Relaxed structures from a DFT study of atomic I adsorbed on Al-terminated Al3Ti(110) precovered with 10.7 C per nm²

They can include metastable forms and reference structures, such as a clean host or a free molecule. Learned potentials proposed many of the starting structures, and made any amorphous part.

A slab (Al66C15ITi18), relaxed in rev-vdW-DF2 with the first 48 atoms held:
100
Lattice="10.842 0 0 -2.7105 12.9145 0 0 0 25" pbc="T T F"
Al 1.355 2.152 6
Al 4.066 2.152 6
Al 6.776 2.152 6
Al 9.487 2.152 6
Al -1.355 6.457 6
Al 1.355 6.457 6
Al 4.066 6.457 6
Al 6.776 6.457 6
Al -1.355 10.762 6
Al 1.355 10.762 6
Al 4.066 10.762 6
Al 6.776 10.762 6
Al 0 0 7.355
Ti 2.711 0 7.355
Al 5.421 0 7.355
Ti 8.132 0 7.355
Ti 0 4.305 7.355
Al 2.71 4.305 7.355
Ti 5.421 4.305 7.355
Al 8.132 4.305 7.355
Al 0 8.61 7.355
Ti 2.711 8.61 7.355
Al 5.421 8.61 7.355
Ti 8.131 8.61 7.355
Al 1.355 2.152 8.71
Al 4.066 2.152 8.71
Al 6.776 2.152 8.71
Al 9.487 2.152 8.71
Al -1.355 6.457 8.71
Al 1.355 6.457 8.71
Al 4.066 6.457 8.71
Al 6.776 6.457 8.71
Al -1.355 10.762 8.71
Al 1.355 10.762 8.71
Al 4.066 10.762 8.71
Al 6.776 10.762 8.71
Ti 0 0 10.066
Al 2.711 0 10.066
Ti 5.421 0 10.066
Al 8.132 0 10.066
Al 0 4.305 10.066
Ti 2.71 4.305 10.066
Al 5.421 4.305 10.066
Ti 8.132 4.305 10.066
Ti 0 8.61 10.066
Al 2.711 8.61 10.066
Ti 5.421 8.61 10.066
Al 8.131 8.61 10.066
Al 6.633 10.715 11.209
Al 6.742 2.112 11.297
Al 1.307 2.185 11.326
Al 4.024 2.19 11.347
Al -1.352 10.727 11.258
Al 1.331 10.817 11.378
Al 4.002 10.791 11.381
Al 1.262 6.396 11.508
Al 6.676 6.451 11.491
Al 9.413 6.517 11.454
Al 3.983 6.572 11.538
Al 9.418 2.047 11.611
Al 5.132 0.145 12.699
Ti 5.533 4.171 12.713
Al -0.186 8.706 12.702
Ti 0.017 4.05 12.837
Al 8.014 12.3 12.77
Al 8.203 4.487 12.881
Ti 8.052 9.034 12.87
Ti -0.199 12.612 12.914
Al 2.705 4.412 12.967
Al 5.262 8.695 12.966
Ti 5.255 12.612 12.982
Ti 2.586 9.202 13.106
C 3.616 1.38 13.178
C 9.192 7.404 13.286
C -1.442 10.569 13.333
C 6.684 5.653 13.54
C 3.857 7.409 13.516
C 4.32 10.532 13.485
C 1.487 11.343 13.459
C 1.131 5.587 13.578
C 9.307 2.896 13.733
Al 7.416 2.183 13.835
Al 2.033 2.141 14.063
C 1.062 0.502 14.277
C 4.232 4.125 14.278
C 6.298 0.641 14.364
Al 4.843 2.2 14.435
Al 4.9 5.987 14.441
Al 2.237 6.969 14.434
C 0.952 8.475 14.424
C 6.738 8.814 14.366
Al 10.113 1.258 14.514
Al -0.262 6.759 14.461
Al 7.623 7.064 14.497
C 6.751 12.276 14.455
Al 5.953 10.529 14.647
Al 0.234 10.335 14.716
Al 3.11 11.63 14.66
Al -2.06 11.62 15.108
I 9.08 6.259 16.671

A slab (Al66C15ITi18), relaxed in rev-vdW-DF2 with the first 48 atoms held:
100
Lattice="10.842 0 0 -2.7105 12.9145 0 0 0 25" pbc="T T F"
Al 1.355 2.152 6
Al 4.066 2.152 6
Al 6.776 2.152 6
Al 9.487 2.152 6
Al -1.355 6.457 6
Al 1.355 6.457 6
Al 4.066 6.457 6
Al 6.776 6.457 6
Al -1.355 10.762 6
Al 1.355 10.762 6
Al 4.066 10.762 6
Al 6.776 10.762 6
Al 0 0 7.355
Ti 2.711 0 7.355
Al 5.421 0 7.355
Ti 8.132 0 7.355
Ti 0 4.305 7.355
Al 2.71 4.305 7.355
Ti 5.421 4.305 7.355
Al 8.132 4.305 7.355
Al 0 8.61 7.355
Ti 2.711 8.61 7.355
Al 5.421 8.61 7.355
Ti 8.131 8.61 7.355
Al 1.355 2.152 8.71
Al 4.066 2.152 8.71
Al 6.776 2.152 8.71
Al 9.487 2.152 8.71
Al -1.355 6.457 8.71
Al 1.355 6.457 8.71
Al 4.066 6.457 8.71
Al 6.776 6.457 8.71
Al -1.355 10.762 8.71
Al 1.355 10.762 8.71
Al 4.066 10.762 8.71
Al 6.776 10.762 8.71
Ti 0 0 10.066
Al 2.711 0 10.066
Ti 5.421 0 10.066
Al 8.132 0 10.066
Al 0 4.305 10.066
Ti 2.71 4.305 10.066
Al 5.421 4.305 10.066
Ti 8.132 4.305 10.066
Ti 0 8.61 10.066
Al 2.711 8.61 10.066
Ti 5.421 8.61 10.066
Al 8.131 8.61 10.066
Al 6.665 2.073 11.301
Al 4.075 2.248 11.313
Al -1.465 10.774 11.317
Al 6.666 10.819 11.318
Al 9.406 6.518 11.379
Al 1.255 10.76 11.385
Al 3.986 10.76 11.385
Al 1.446 2.049 11.494
Al 9.388 2.093 11.51
Al 1.296 6.363 11.524
Al 6.664 6.51 11.511
Al 3.991 6.578 11.521
C 9.467 4.218 11.611
Al 4.846 0.043 12.597
Ti 5.716 4.194 12.722
Al -0.215 8.593 12.726
Al 2.722 4.312 12.839
Ti 8.033 8.901 12.788
Ti 5.013 12.805 12.803
C 3.236 1.26 12.902
Al 7.719 12.82 12.916
Al 5.23 8.723 13.013
Ti 0.065 3.895 13.104
Ti 2.557 9.204 13.186
Al 8.374 4.747 13.338
C 9.136 7.173 13.257
C -1.379 10.311 13.327
Ti -0.426 12.337 13.257
C 9.104 1.361 13.439
C 1.18 5.493 13.533
C 3.838 7.408 13.482
C 4.347 10.589 13.507
C 1.419 11.23 13.53
C 6.64 5.741 13.601
Al 7.38 2.234 13.96
C 4.229 4.053 14.097
C 6.077 0.706 14.191
Al 1.871 1.964 14.19
Al 4.592 2.118 14.214
C 6.754 8.845 14.292
Al 4.818 5.929 14.42
Al -0.291 6.572 14.45
Al 2.253 6.875 14.434
C 0.933 8.322 14.428
Al 6.199 10.709 14.391
C 0.854 0.247 14.525
Al 7.583 7.133 14.599
Al 3.087 11.678 14.58
Al 0.24 10.13 14.789
Al 10.308 1.747 14.944
Al -2.174 11.244 15.105
I 9.051 6.551 16.785

A slab (Al66C15ITi18), relaxed in rev-vdW-DF2 with the first 48 atoms held:
100
Lattice="10.842 0 0 -2.7105 12.9145 0 0 0 25" pbc="T T F"
Al 1.355 2.152 6
Al 4.066 2.152 6
Al 6.776 2.152 6
Al 9.487 2.152 6
Al -1.355 6.457 6
Al 1.355 6.457 6
Al 4.066 6.457 6
Al 6.776 6.457 6
Al -1.355 10.762 6
Al 1.355 10.762 6
Al 4.066 10.762 6
Al 6.776 10.762 6
Al 0 0 7.355
Ti 2.711 0 7.355
Al 5.421 0 7.355
Ti 8.132 0 7.355
Ti 0 4.305 7.355
Al 2.71 4.305 7.355
Ti 5.421 4.305 7.355
Al 8.132 4.305 7.355
Al 0 8.61 7.355
Ti 2.711 8.61 7.355
Al 5.421 8.61 7.355
Ti 8.131 8.61 7.355
Al 1.355 2.152 8.71
Al 4.066 2.152 8.71
Al 6.776 2.152 8.71
Al 9.487 2.152 8.71
Al -1.355 6.457 8.71
Al 1.355 6.457 8.71
Al 4.066 6.457 8.71
Al 6.776 6.457 8.71
Al -1.355 10.762 8.71
Al 1.355 10.762 8.71
Al 4.066 10.762 8.71
Al 6.776 10.762 8.71
Ti 0 0 10.066
Al 2.711 0 10.066
Ti 5.421 0 10.066
Al 8.132 0 10.066
Al 0 4.305 10.066
Ti 2.71 4.305 10.066
Al 5.421 4.305 10.066
Ti 8.132 4.305 10.066
Ti 0 8.61 10.066
Al 2.711 8.61 10.066
Ti 5.421 8.61 10.066
Al 8.131 8.61 10.066
Al 6.671 2.068 11.322
Al 4.077 2.241 11.318
Al -1.455 10.789 11.315
Al 6.666 10.827 11.319
Al 9.407 6.466 11.382
Al 1.274 10.764 11.392
Al 3.993 10.775 11.396
Al 1.443 2.054 11.498
Al 9.389 2.095 11.499
Al 1.305 6.365 11.503
Al 6.67 6.516 11.496
Al 3.997 6.599 11.541
C 9.445 4.232 11.632
Al 4.86 0.052 12.61
Ti 5.722 4.189 12.709
Al -0.2 8.633 12.737
Al 2.74 4.31 12.839
Ti 8.041 8.932 12.763
Ti 5.053 12.842 12.804
C 3.25 1.273 12.942
Al 7.757 12.853 12.883
Al 5.248 8.724 13.041
Ti 0.053 3.872 13.107
C 9.17 7.285 13.185
Ti 2.578 9.233 13.215
C -1.354 10.34 13.321
Ti -0.412 12.349 13.284
C 9.154 1.427 13.425
Al 8.349 4.63 13.442
C 1.18 5.485 13.481
C 6.68 5.757 13.518
C 3.851 7.409 13.527
C 4.367 10.599 13.52
C 1.441 11.229 13.551
Al 7.428 2.205 14.098
C 4.253 4.073 14.111
C 6.091 0.716 14.2
Al 1.841 1.971 14.208
Al 4.606 2.134 14.216
C 6.789 8.845 14.309
Al 4.878 5.947 14.403
Al -0.361 6.509 14.381
Al 2.22 6.87 14.392
C 0.912 8.309 14.448
Al 6.21 10.708 14.408
C 0.861 0.226 14.543
Al 7.649 7.114 14.559
Al 3.116 11.694 14.594
Al 0.247 10.127 14.806
Al 10.296 1.608 15.02
Al -2.165 11.221 15.093
I 8.757 1.853 17.063
